Crystal, Symmetry, System, Functional, Remark, Ionization potential (IP) [eV]
CrLaSe3, Pnma, "(0 1 0) slab, 5.9 Å thick", r2SCAN, -, 5.13
TaScS4, P2/m, "sheet, 3 ML", vdW-DF, -, 6.25
V2O5, P2_1/c, "sheet, number of layers: 1", N12, -, 8.79
PdRb2O2, Cmc2_1, "(0 1 0) slab, 16.8 Å thick", r2SCAN+D3(BJ), -, 1.80
TiSiO4, P-421m, "(100) surface, 6.6 Å film", TM, -, 7.71
CaAl2Si2-type Mg2BaAs2, -, "(11-20) slab, 13.4 Å thick", HSE06, -, 4.40
HgCd2Te3, Imm2, "(0 1 0) slab, 20.7 Å thick", LDA, -, 5.15
trigonal ZrLi2F6, -, "(11-20) slab, 5.0 Å thick", HISS, -, 11.16
KPtO6I, P312, "(11-20) surface, 7.8 Å film", MS-PBEl, -, 6.16
ordered MgS0.5Te0.5, I-42d, "(1 1 0) slab, 8.6 Å thick", TPSS, -, 5.87
SnLiS2, R-3m, "(10-10) slab, 4.3 Å thick", r2SCAN, doubtful: a label or description may not fit the structure that was computed, 5.82
HgPbBaO2Br2, Cm, "(0 1 0) slab, 4.1 Å thick", HISS+SOC, -, 6.96
In2S, P31m, "(10-10) surface, 11.4 Å film", LDA, -, 4.44
Al5InAs6, C2, "(1 0 0) slab, 12.2 Å thick", r2SCAN, -, 5.57
YGe2NbO6, Amm2, "(010) surface, 12.4 Å film", LDA, -, 6.19
In4GaAs5, I-4, "(100) surface, 19.0 Å film", PBEsol, -, 4.74